Simulation summary

Task: estimate the LDA result for the point defect Mg_Si^× in BaMg4GeSi2 (space group P4/mmm, #123) (32-atom supercell).
Answer: DOS within ~0.4 eV of E_F 0.216 states/eV per atom

Q: What does PBEsol give for Lu2Sc2HfN4 (space group Cm, #8)?
A: The DOS within ~0.4 eV of E_F is 0.315 states/eV per atom and the E_mix (ref. Sc4HfN4 and Lu4HfN4, both I4/m) is 15.94 meV/atom.

Q: What does SCAN give for the point defect Ni_Al (11-fold site) in Cu2Al3 (space group P-3m1, #164) (1 out of 18)?
A: The DOS within ~0.4 eV of E_F is 0.234 states/eV per atom.

Task: estimate the OFR2 result for the point defect Cr_Zr (8-fold site) in Mn5Si3-type Zr5Si3 (10% Cr-doped).
Answer: DOS within ~0.4 eV of E_F 0.539 states/eV per atom

Task: estimate the vdW-DF-cx result for Ta2CS2 (space group C2/m, #12).
Answer: DOS within ~0.4 eV of E_F 0.256 states/eV per atom

Task: estimate the r²SCAN+SOC result for the point defect La_i^× in La2BiTe (space group I41/amd, #141) (32-atom supercell).
Answer: DOS within ~0.4 eV of E_F 0.588 states/eV per atom

Task: estimate the LDA result for the point defect V_Rh^× in RhCuZn6 (space group Pmm2, #25) (32-atom supercell).
Answer: DOS within ~0.4 eV of E_F 0.296 states/eV per atom

Task: estimate the HISS result for the point defect V_B^× in MgNi3B (space group Pm-3m, #221) (35-atom supercell) (remark: doubtful: the average over energy may be far from the value at the Fermi level itself, and can even change the other way).
Answer: DOS within ~0.4 eV of E_F 0.373 states/eV per atom